zinc aluminate spinel [Fd-3m, #227], Ca_Zn defect, 1 of 8 replaced | r2SCAN meta-GGA | substitution energy E_sub -1.95 eV